Calculated properties

Task: estimate the r2SCAN+rVV10 shifted to the HSE06 gap result for BaCaMnSe3 (space group Cmcm).
Answer: refractive index in the long-wavelength limit 2.32, clamped-ion dielectric permittivity ε(∞) 5.37, refractive index at 589 nm 2.45, Δn (long-wavelength limit) 0.041, birefringence (λ = 589 nm) 0.058 and absorption threshold for vertical transitions at α = 1 μm⁻¹ 3.24 eV

Q: What does r2SCAN+rVV10 shifted to the HSE06 gap give for CsLaTe₂ (space group R3̄m)?
A: The refractive index in the long-wavelength limit is 2.39, the clamped-ion dielectric permittivity ε(∞) is 5.73, the refractive index at 589 nm is 2.66, the Δn (long-wavelength limit) is 0.113, the birefringence (λ = 589 nm) is 0.192 and the absorption threshold for vertical transitions at α = 1 μm⁻¹ is 2.73 eV.

Q: What does r2SCAN shifted to the HSE06 gap give for K₂Zn₃(SeO₃)₄ (space group C2/c)?
A: The refractive index in the long-wavelength limit is 1.74, the clamped-ion dielectric permittivity ε(∞) is 3.04, the refractive index at 589 nm is 1.77, the Δn (long-wavelength limit) is 0.101, the birefringence (λ = 589 nm) is 0.108 and the Abbe number is 38.

Q: What does r2SCAN+U+rVV10 shifted to the HSE06 gap give for CaInVCl₆ (space group P312)?
A: The refractive index in the long-wavelength limit is 1.89, the clamped-ion dielectric permittivity ε(∞) is 3.56, the refractive index at 589 nm is 1.93, the Δn (long-wavelength limit) is 0.010, the birefringence (λ = 589 nm) is 0.176 and the absorption threshold for vertical transitions at α = 1 μm⁻¹ is 1.82 eV.

Task: estimate the r2SCAN+U shifted to the HSE06 gap result for KTiVF6 (space group C2/c).
Answer: refractive index in the long-wavelength limit 1.45, clamped-ion dielectric permittivity ε(∞) 2.10, refractive index at 589 nm 1.47, Δn (long-wavelength limit) 0.034, birefringence (λ = 589 nm) 0.053 and Abbe number 18

Task: estimate the r2SCAN shifted to the HSE06 gap result for Li8ThO6 (space group R-3).
Answer: refractive index in the long-wavelength limit 1.74, clamped-ion dielectric permittivity ε(∞) 3.03, refractive index at 589 nm 1.77, Δn (long-wavelength limit) 0.040, birefringence (λ = 589 nm) 0.043 and Abbe number 46

Q: What does r2SCAN shifted to the HSE06 gap give for Na3Pa3UN8 (space group R-3m)?
A: The refractive index in the long-wavelength limit is 2.40, the clamped-ion dielectric permittivity ε(∞) is 5.75, the refractive index at 589 nm is 2.51, the Δn (long-wavelength limit) is 0.485, the birefringence (λ = 589 nm) is 0.551 and the Abbe number is 16.

Task: estimate the r2SCAN shifted to the HSE06 gap result for Pb₂YSbO₆ (space group C2/m).
Answer: refractive index in the long-wavelength limit 2.25, clamped-ion dielectric permittivity ε(∞) 5.05, refractive index at 589 nm 2.33, Δn (long-wavelength limit) 0.012, birefringence (λ = 589 nm) 0.015 and Abbe number 21

Q: What does r2SCAN+rVV10 shifted to the HSE06 gap give for K₂NpO₂Cl₄ (space group C2/m)?
A: The refractive index in the long-wavelength limit is 1.73, the clamped-ion dielectric permittivity ε(∞) is 3.01, the refractive index at 589 nm is 1.77, the Δn (long-wavelength limit) is 0.039, the birefringence (λ = 589 nm) is 0.057 and the Abbe number is 31.

Task: estimate the r2SCAN+rVV10 shifted to the HSE06 gap result for NaGdTeS (space group R3m).
Answer: refractive index in the long-wavelength limit 2.53, clamped-ion dielectric permittivity ε(∞) 6.39, refractive index at 589 nm 2.85, Δn (long-wavelength limit) 0.176, birefringence (λ = 589 nm) 0.353 and absorption threshold for vertical transitions at α = 1 μm⁻¹ 2.44 eV

Q: What does r2SCAN shifted to the HSE06 gap give for Ba₂ZnB₂S₆ (space group C2/m)?
A: The refractive index in the long-wavelength limit is 2.26, the clamped-ion dielectric permittivity ε(∞) is 5.10, the refractive index at 589 nm is 2.38, the Δn (long-wavelength limit) is 0.295, the birefringence (λ = 589 nm) is 0.375 and the absorption threshold for vertical transitions at α = 1 μm⁻¹ is 2.61 eV.

Task: estimate the r2SCAN+rVV10 shifted to the HSE06 gap result for NaAg₂Br₂Cl (space group Cmc2₁).
Answer: refractive index in the long-wavelength limit 1.79, clamped-ion dielectric permittivity ε(∞) 3.20, refractive index at 589 nm 1.84, Δn (long-wavelength limit) 0.024, birefringence (λ = 589 nm) 0.029 and Abbe number 21

Measurements on BaCO3 (aragonite type, Pnma) find a refractive index of 1.62 (average over the principal directions). Measurements on BaCO3 (witherite, Pnma) find a size of the birefringence of 0.148 (single crystal, at 589 nm).
Task: estimate the r2SCAN shifted to the HSE06 gap result for BaCO₃ (space group C2/c).
Answer: refractive index in the long-wavelength limit 1.63, clamped-ion dielectric permittivity ε(∞) 2.66, refractive index at 589 nm 1.64, Δn (long-wavelength limit) 0.144, birefringence (λ = 589 nm) 0.151 and Abbe number 62

Task: estimate the r2SCAN+U shifted to the HSE06 gap result for SrCoNpO₅ (space group C2/c).
Answer: refractive index in the long-wavelength limit 2.08, clamped-ion dielectric permittivity ε(∞) 4.34, refractive index at 589 nm 2.17, Δn (long-wavelength limit) 0.109, birefringence (λ = 589 nm) 0.122 and absorption threshold for vertical transitions at α = 1 μm⁻¹ 3.29 eV

Q: What does r2SCAN shifted to the HSE06 gap give for CsAl(SO4)2 (space group P-3m1)?
A: The refractive index in the long-wavelength limit is 1.54, the clamped-ion dielectric permittivity ε(∞) is 2.36, the refractive index at 589 nm is 1.54, the Δn (long-wavelength limit) is 0.007, the birefringence (λ = 589 nm) is 0.007 and the Abbe number is 87.

Task: estimate the r2SCAN shifted to the HSE06 gap result for KPdPaS3 (space group Cmcm).
Answer: refractive index in the long-wavelength limit 2.73, clamped-ion dielectric permittivity ε(∞) 7.44, refractive index at 589 nm 3.47, Δn (long-wavelength limit) 0.663, birefringence (λ = 589 nm) 1.994 and absorption threshold for vertical transitions at α = 1 μm⁻¹ 1.90 eV

Q: What does r2SCAN+rVV10 shifted to the HSE06 gap give for C₁₄H₁₄N₄ (space group P1̄)?
A: The refractive index in the long-wavelength limit is 1.81, the clamped-ion dielectric permittivity ε(∞) is 3.27, the refractive index at 589 nm is 1.86, the Δn (long-wavelength limit) is 0.508, the birefringence (λ = 589 nm) is 0.578 and the Abbe number is 20.

Q: What does r2SCAN+U shifted to the HSE06 gap give for NiP₂O₆ (space group C2/c)?
A: The refractive index in the long-wavelength limit is 1.65, the clamped-ion dielectric permittivity ε(∞) is 2.71, the refractive index at 589 nm is 1.66, the Δn (long-wavelength limit) is 0.024, the birefringence (λ = 589 nm) is 0.025 and the Abbe number is 73.

Task: estimate the r2SCAN shifted to the HSE06 gap result for La₂(HPO₃)₃·2H₂O (space group P1̄).
Answer: refractive index in the long-wavelength limit 1.63, clamped-ion dielectric permittivity ε(∞) 2.65, refractive index at 589 nm 1.64, Δn (long-wavelength limit) 0.026, birefringence (λ = 589 nm) 0.026 and Abbe number 72

Task: estimate the r2SCAN+rVV10 shifted to the HSE06 gap result for Ba₄P₂Se (space group I4₁/amd).
Answer: refractive index in the long-wavelength limit 2.56, clamped-ion dielectric permittivity ε(∞) 6.57, refractive index at 589 nm 3.27, Δn (long-wavelength limit) 0.112, birefringence (λ = 589 nm) 0.454 and absorption threshold for vertical transitions at α = 1 μm⁻¹ 1.82 eV

Q: What does r2SCAN+U+rVV10 shifted to the HSE06 gap give for Cs₂VBr₅ (space group I4mm)?
A: The refractive index in the long-wavelength limit is 1.77, the clamped-ion dielectric permittivity ε(∞) is 3.12, the refractive index at 589 nm is 1.82, the Δn (long-wavelength limit) is 0.029, the birefringence (λ = 589 nm) is 0.030 and the absorption threshold for vertical transitions at α = 1 μm⁻¹ is 2.87 eV.

Q: What does r2SCAN shifted to the HSE06 gap give for Tl₂NiPt₃Se₆ (space group P3̄m1)?
A: The refractive index in the long-wavelength limit is 5.18, the clamped-ion dielectric permittivity ε(∞) is 26.8, the refractive index at 589 nm is 3.95, the Δn (long-wavelength limit) is 0.593, the birefringence (λ = 589 nm) is 0.057 and the absorption threshold for vertical transitions at α = 1 μm⁻¹ is 0.40 eV.

Task: estimate the r2SCAN+U shifted to the HSE06 gap result for LiBaCeBr₆ (space group P3̄1c).
Answer: refractive index in the long-wavelength limit 1.67, clamped-ion dielectric permittivity ε(∞) 2.79, refractive index at 589 nm 1.69, Δn (long-wavelength limit) 0.011, birefringence (λ = 589 nm) 0.012 and Abbe number 49

Q: What does r2SCAN shifted to the HSE06 gap give for Ti3Au4Sn4 (space group I-42m)?
A: The refractive index in the long-wavelength limit is 4.71, the clamped-ion dielectric permittivity ε(∞) is 22.2, the refractive index at 589 nm is 3.67, the Δn (long-wavelength limit) is 0.037, the birefringence (λ = 589 nm) is 0.605 and the absorption threshold for vertical transitions at α = 1 μm⁻¹ is 1.14 eV.